DFT results

DFT (PBEsol) predicts that Mg5La2Sc (space group No. 139) has a volume of 26 Å³ per atom.
PET-MAD-S 1.6 (machine-learned potential) gives Si5CGe4 (space group Cm) (remark: without LO-TO splitting) a highest zone-center phonon of 613 cm⁻¹.